ωB97M-V/SMD//B3LYP-D4 gives the second transition state of Nb-O bond breaking during aqueous etching of Nb2O5 with HCl (modeled by the NbO(OH)2-ONbO(OH)2 cluster) (3 further explicit waters, etchant at 1 mol/L, its parts already together, a path on which the metal first binds the new group; at this point: Nb-O breaks) a Wiberg bond index (WBI) for the Nb-O bond to the departing group of 0.04, a net atomic charge of the niobium centre from intrinsic atomic orbitals of 1.76 e and a leaving O atom charge (IAO) of -0.64 e.